Task: estimate the GFN1-xTB (tight binding) result for Pb3Se2Te (space group C2/c) (under biaxial strain of -1.6% in the (100) plane).
Answer: V/N 27.0 Å³ per atom

Task: estimate the MACE-MPA-0 (machine-learned potential) result for NbTaCs2O6 (space group P4/mmm).
Answer: Hill-averaged shear modulus G_H 106.1 GPa, VRH-averaged elastic modulus E 262.5 GPa, stiffness matrix element C11 309.5 GPa, stiffness matrix element C12 94.59 GPa, stiffness matrix element C13 94.59 GPa and stiffness matrix element C33 309.9 GPa

Q: What does GGA-PBEsol give for Al8Fe4Zr (space group I4/mmm) (without spin polarization)?
A: The E − E_FM (reference started ferromagnetic) is 165.5 meV per Fe atom.

Task: estimate the SevenNet-l3i5 (machine-learned potential) result for HfZrTiN3 (space group Imm2).
Answer: lowest zone-center optical phonon frequency (negative if imaginary) 128.9 cm^-1